formula & system & method & remark & result \\
\hline
near-surface O migration away from the bulk at stepped Ru(10-15) & weakest-bound O_ads of 15 per cell (14.8 atoms nm⁻²), starting 2.15–4.3 Å below the surface and ending in the first 2.15 Å below it, both at minimum-energy sites, coadsorbates staying on the surface & rev-vdW-DF2 + harmonic transition-state theory & not checked against measurements & rate constant at 200 °C expressed as log₁₀(k/s⁻¹) -2.3; rate constant at 300 °C expressed as log₁₀(k/s⁻¹) 0.4; rate constant at 400 °C expressed as log₁₀(k/s⁻¹) 2.3 \\
outward diffusion of B at the Si-terminated C49-TiSi2(021) surface & axes a < c < b, 1.2 B atoms/nm², from its most stable site 2.37 to 4.73 Å deep to that up to 2.37 Å deep & RPBE + harmonic transition-state theory on rescaled rev-vdW-DF2 geometries and vibrations & not checked against measurements; the real surface would probably be partly covered by its own adatoms; a host atom moved far off its site; the saddle leads to a state with a displaced host atom & rate constant at 200 °C expressed as log₁₀(k/s⁻¹) 0.7; rate constant at 300 °C expressed as log₁₀(k/s⁻¹) 2.8; rate constant at 400 °C expressed as log₁₀(k/s⁻¹) 4.3 \\
Al2SiO5 (amorphous) & reaction Al-O + NH3 → Al-NH2 + H-O of one molecule with one Al-O bond, single reaction site picked for a low TS: breaking bond 1.7 Å, first shell of attacked Al 4 O, first shell of leaving O 2 Al, angle at leaving atom 126° & transition-state theory on r2SCAN+rVV10 & not checked against measurements; a learned potential made the glass; other bonds change too; the search is unsure in glasses with a metal; includes the molecule's move from another atom, where it may react more easily; the attacked bond doesn't fully break; no tunnelling or back reaction & decadic logarithm of the rate coefficient in s⁻¹ for a molecule in the site neighbouring the bond at 400 °C 8.6; decadic logarithm of the rate coefficient in s⁻¹ for a molecule in the site neighbouring the bond at 900 °C 10.6 \\
La2Si2O7 (amorphous) & reaction La-O + NH3 → La-NH2 + H-O of one molecule with one La-O bond, breaking one 2.36 Å bond, chosen for its low saddle-point energy, between an attacked La with 7 O ligands and a leaving O linking 3 La at 109° and 110° to the bond & transition-state theory on r2SCAN+rVV10 & not checked against measurements; a learned potential made the glass; other bonds change too; the search is unsure in glasses with a metal; the attacked bond doesn't fully break; no tunnelling or back reaction & decadic logarithm of the rate coefficient in s⁻¹ for a molecule in the site neighbouring the bond at 400 °C 12.1; lg r at 400 °C (reaction frequency r per bond in s⁻¹, gas uptake equilibrated at 1 bar) 3.2; decadic logarithm of the rate coefficient in s⁻¹ for a molecule in the site neighbouring the bond at 900 °C 12.6; lg r at 900 °C (reaction frequency r per bond in s⁻¹, gas uptake equilibrated at 1 bar) 4.1 \\
Si2N2O (amorphous) & reaction Si-O + CH3OH → Si-OCH3 + H-O of one molecule with one Si-O bond, at a typical Si–O–Si linkage of 128°, breaking bond 1.64 Å, target Si bonded to 1 O and 3 N, leaving O to 2 Si & transition-state theory on r2SCAN+rVV10 & not checked against measurements; a learned potential made the glass; other bonds change too; may be several orders of magnitude too high; includes the molecule's move from another atom, where it may react more easily; the attacked bond doesn't fully break; no tunnelling or back reaction & decadic logarithm of the rate coefficient in s⁻¹ for a molecule in the site neighbouring the bond at 25 °C -34.0 \\
N out-diffusion at the Cu(110) surface & 1.8 × 10¹⁴ N atoms/cm², migration from the most favorable site 2.15–4.3 Å deep to the most favorable one no deeper than 2.15 Å & BEEF-vdW + harmonic transition-state theory on rescaled rev-vdW-DF2 geometries and vibrations & the same calculation in rev-vdW-DF2 missed its lab check; a whole plane shifted sideways, so it may depend on the slab's size & rate constant at 200 °C expressed as log₁₀(k/s⁻¹) 6.5; rate constant at 300 °C expressed as log₁₀(k/s⁻¹) 7.7; rate constant at 400 °C expressed as log₁₀(k/s⁻¹) 8.5 \\
outward transport of hydrogen atoms at the ZrSi2 (021) facet terminated by silicon & axes c < a < b, the most weakly bound atom of an adsorbed layer of 9.8 H atoms/nm² (6 per cell), with the others left on the surface, from its most stable site 2.58 to 5.16 Å deep to that up to 2.58 Å deep, no tunneling & BEEF-vdW + harmonic transition-state theory on rescaled rev-vdW-DF2 geometries and vibrations & not checked against measurements & rate constant at 200 °C expressed as log₁₀(k/s⁻¹) 10.6; rate constant at 300 °C expressed as log₁₀(k/s⁻¹) 11.1; rate constant at 400 °C expressed as log₁₀(k/s⁻¹) 11.4 \\
inward diffusion of F at the Si-terminated tetragonal WSi2(112) surface & the most weakly bound atom of an adsorbed layer of 4.8 F atoms/nm² (4 per cell), with the others left on the surface, from its most stable site on the surface to that up to 2.15 Å deep & rev-vdW-DF2 + harmonic transition-state theory & not checked against measurements; the saddle leads to a state with another adatom moved & rate constant at 200 °C expressed as log₁₀(k/s⁻¹) -40.4; rate constant at 300 °C expressed as log₁₀(k/s⁻¹) -31.3; rate constant at 400 °C expressed as log₁₀(k/s⁻¹) -24.9 \\
near-surface diffusion of N deeper into Al/Ir-terminated IrAl(110) & N coverage 5.9 nm⁻² (3 per cell), least strongly bound atom, lowest-energy subsurface site at depth ≤ 2.15 Å → lowest-energy site at depth 2.15–4.3 Å, others stay on the surface & rev-vdW-DF2 + harmonic transition-state theory & not checked against measurements; the layer reconstructs the surface, and other reconstructions may be lower & rate constant at 200 °C expressed as log₁₀(k/s⁻¹) -11.5; rate constant at 300 °C expressed as log₁₀(k/s⁻¹) -7.2; rate constant at 400 °C expressed as log₁₀(k/s⁻¹) -4.3 \\
inward diffusion of N at the stepped Mo(321) surface & the most weakly bound atom of an adsorbed layer of 10.8 N atoms/nm² (6 per cell), with the others left on the surface, from its most stable site on the surface to that up to 2.15 Å deep & r2SCAN+rVV10 + harmonic transition-state theory on rescaled rev-vdW-DF2 geometries and vibrations & not checked against measurements; a whole plane shifted sideways, so it may depend on the slab's size & rate constant at 200 °C expressed as log₁₀(k/s⁻¹) -10.0; rate constant at 300 °C expressed as log₁₀(k/s⁻¹) -6.0; rate constant at 400 °C expressed as log₁₀(k/s⁻¹) -3.1 \\
inward O diffusion at the δ-Ni2Si(100) surface with Ni termination & cell axes b < a < c, 1.9 O per nm², starting at the favoured surface site and ending at the favoured site ≤ 2.15 Å deep & r2SCAN+rVV10 + harmonic transition-state theory on rescaled rev-vdW-DF2 geometries and vibrations & not checked against measurements & rate constant at 200 °C expressed as log₁₀(k/s⁻¹) -16.0; rate constant at 300 °C expressed as log₁₀(k/s⁻¹) -10.9; rate constant at 400 °C expressed as log₁₀(k/s⁻¹) -7.4 \\
hydrogenated amorphous SiCN with 21 atomic percent hydrogen (simulated as Si46N32C26H28) & reaction Si-H + HBr → Si-Br + H2 of one molecule with one Si-H bond, for one representative 1.5 Å bond, attacked Si with Si–H 1.50 Å and Si–C 1.78, 1.82 and 1.97 Å, leaving H bonded to 1 Si & transition-state theory on r2SCAN+rVV10 & not checked against measurements; the glass is a bond-switching model; other bonds change too; this glass's gap and easiest reactions may be those of defects; no tunnelling or back reaction & decadic logarithm of the rate coefficient in s⁻¹ for a molecule in the site neighbouring the bond at 400 °C 3.5; lg r at 400 °C (reaction frequency r per bond in s⁻¹, gas uptake equilibrated at 1 bar) -0.1; decadic logarithm of the rate coefficient in s⁻¹ for a molecule in the site neighbouring the bond at 900 °C 7.5; lg r at 900 °C (reaction frequency r per bond in s⁻¹, gas uptake equilibrated at 1 bar) 2.5 \\
inward diffusion of B at the ferromagnetic Ni(111) surface & 2.1 B atoms/nm², from its most stable site up to 2.15 Å deep to that 2.15 to 4.3 Å deep & r2SCAN+rVV10 + harmonic transition-state theory on rescaled rev-vdW-DF2 geometries and vibrations & not checked against measurements & rate constant at 200 °C expressed as log₁₀(k/s⁻¹) -6.0; rate constant at 300 °C expressed as log₁₀(k/s⁻¹) -2.7; rate constant at 400 °C expressed as log₁₀(k/s⁻¹) -0.3 \\
inward diffusion of F at the Ni/Si-terminated NiSi(010) surface & axes b < a < c, the most weakly bound atom of an adsorbed layer of 5.2 F atoms/nm² (3 per cell), with the others left on the surface, from its most stable site on the surface to that up to 2.15 Å deep & r2SCAN+rVV10 + harmonic transition-state theory on rescaled rev-vdW-DF2 geometries and vibrations & not checked against measurements; rough, as the saddle is mainly a motion of other atoms; the saddle leads to a state with a displaced host atom & rate constant at 200 °C expressed as log₁₀(k/s⁻¹) -31.5; rate constant at 300 °C expressed as log₁₀(k/s⁻¹) -23.8; rate constant at 400 °C expressed as log₁₀(k/s⁻¹) -18.4 \\
H out-diffusion at the Pd(111) surface & H loading 10.1 atoms/nm² (6 per cell), one atom—the most weakly bound—moving from its preferred site 2.15–4.3 Å deep to its preferred site ≤ 2.15 Å deep, rest of the layer on the surface, without tunneling & rev-vdW-DF2 + harmonic transition-state theory & not checked against measurements & rate constant at 200 °C expressed as log₁₀(k/s⁻¹) 9.4; rate constant at 300 °C expressed as log₁₀(k/s⁻¹) 9.9; rate constant at 400 °C expressed as log₁₀(k/s⁻¹) 10.2 \\
outward transport of boron atoms at the ScSi (010) facet terminated by scandium & c < a < b axes, B loading 1.7 atoms/nm², from the preferred subsurface site (depth 0–2.15 Å) out to the preferred surface site & RPBE + harmonic transition-state theory on rescaled rev-vdW-DF2 geometries and vibrations & not checked against measurements; run without spin, though it may be magnetic; metastable, as a structure with a displaced host atom lies over 1 eV lower & rate constant at 200 °C expressed as log₁₀(k/s⁻¹) 9.0; rate constant at 300 °C expressed as log₁₀(k/s⁻¹) 9.7; rate constant at 400 °C expressed as log₁₀(k/s⁻¹) 10.2 \\
amorphous Zn2SiO4 & reaction Si-O + H2 → Si-H + H-O of one molecule with one Si-O bond, at one 1.65 Å bond picked for a low product, with the attacked Si bonded to 4 O, and the leaving O to 1 Si and 2 Zn at angles of 91° and 111° to the bond & transition-state theory on r2SCAN+rVV10 & not checked against measurements; a learned potential made the glass; other bonds change too; may be several orders of magnitude too high; the search is unsure in glasses with a metal; reducing the cations instead may be far more favourable; no tunnelling or back reaction & decadic logarithm of the rate coefficient in s⁻¹ for a molecule in the site neighbouring the bond at 25 °C -19.2; lg r at 25 °C (reaction frequency r per bond in s⁻¹, gas uptake equilibrated at 1 bar) -29.0 \\
amorphous SiO_x (x = 1.5) in a supercell of composition Si44O66 & reaction Si-O + H2 → Si-H + H-O of one molecule with one Si-O bond, one typical site, bond length 1.62 Å, attacked Si bound to 3 O and 1 Si, leaving O bound to 2 Si with a bond angle of 148° & transition-state theory on r2SCAN+rVV10 & not checked against measurements; the glass is a bond-switching model; may be several orders of magnitude too high; no tunnelling or back reaction & decadic logarithm of the rate coefficient in s⁻¹ for a molecule in the site neighbouring the bond at 25 °C -34.1; lg r at 25 °C (reaction frequency r per bond in s⁻¹, gas uptake equilibrated at 1 bar) -39.4 \\
the gas-phase reaction Al(N(CH3)2)2(CH3) → AlH(N(CH3)2)(CH3) + CH3NCH2 & - & transition-state theory on PBE0-D3(BJ) with Lindemann falloff & the same calculation in ωB97M-V missed its lab check on main-group rates; the saddle lies below the separated products & common logarithm of the gas-phase rate coefficient in s⁻¹ at 300 °C, N2 pressure 100 Pa -2.2 \\
low-k organosilicate glass (SiCOH) with a 1:1 CH3:Si ratio (Si22C22O33H66 supercell) & reaction Si-CH3 + H2S → Si-SH + CH4 of one molecule with one Si-CH3 bond, for one 1.85 Å Si–C bond selected for low transition-state energy, attacked Si coordinated by 2 O and 2 C, leaving C by 3 H and 1 Si, at 111°, 111° and 113° to the breaking bond & transition-state theory on r2SCAN+rVV10 & not checked against measurements; the glass is a bond-switching model; may be several orders of magnitude too high; no tunnelling or back reaction & decadic logarithm of the rate coefficient in s⁻¹ for a molecule in the site neighbouring the bond at 25 °C -24.2; lg r at 25 °C (reaction frequency r per bond in s⁻¹, gas uptake equilibrated at 1 bar) -26.3 \\
outward transport of fluorine atoms at the PtSi (011) facet terminated by silicon & lattice parameters b < a < c, adsorbed F at 5.1 atoms/nm² (4 per cell), the weakest-bound one taken from its lowest-energy site up to 2.37 Å deep to its lowest-energy surface site, others left on the surface & RPBE + harmonic transition-state theory on rescaled rev-vdW-DF2 geometries and vibrations & not checked against measurements; the saddle leads to a state with a displaced host atom & rate constant at 200 °C expressed as log₁₀(k/s⁻¹) -0.3; rate constant at 300 °C expressed as log₁₀(k/s⁻¹) 2.0; rate constant at 400 °C expressed as log₁₀(k/s⁻¹) 3.6 \\
GeSe (amorphous) & reaction Ge-Se + HCl → Ge-Cl + H-Se of one molecule with one Ge-Se bond, one typical site, bond length 2.4 Å, attacked Ge bound to 2 Se and 2 Ge, leaving Se bound to 2 Ge with a bond angle of 96° & transition-state theory on r2SCAN+rVV10 & not checked against measurements; a learned potential made the glass; other bonds change too; may be several orders of magnitude too high; the highest of 2 saddles; rough, as the saddle's unstable mode wasn't resolved; the attacked bond doesn't fully break; no tunnelling or back reaction & decadic logarithm of the rate coefficient in s⁻¹ for a molecule in the site neighbouring the bond at 25 °C -7.1; lg r at 25 °C (reaction frequency r per bond in s⁻¹, gas uptake equilibrated at 1 bar) -15.5 \\
amorphous SiO2 of ordinary density, built by bond switching & reaction Si-O + HCl → Si-Cl + H-O of one molecule with one Si-O bond, at one 1.62 Å bond picked as typical, with the attacked Si bonded to 4 O, and the leaving O to 2 Si at an angle of 127° to the bond & transition-state theory on r2SCAN+rVV10 & not checked against measurements; the glass is a bond-switching model; may be several orders of magnitude too high; the highest of 2 saddles; rough, as the saddle's unstable mode wasn't resolved; no tunnelling or back reaction & decadic logarithm of the rate coefficient in s⁻¹ for a molecule in the site neighbouring the bond at 25 °C -27.3; lg r at 25 °C (reaction frequency r per bond in s⁻¹, gas uptake equilibrated at 1 bar) -29.3 \\
H diffusion into the Al-terminated Al3Ti(110) surface & from the most stable absorbed state of H at depth ≤ 2.15 Å to that at depth 2.15–5 Å, at 1.4 atoms/nm², tunneling ignored & rev-vdW-DF2 + harmonic transition-state theory & not checked against measurements & rate constant at 200 °C expressed as log₁₀(k/s⁻¹) 10.9; rate constant at 300 °C expressed as log₁₀(k/s⁻¹) 11.2; rate constant at 400 °C expressed as log₁₀(k/s⁻¹) 11.5 \\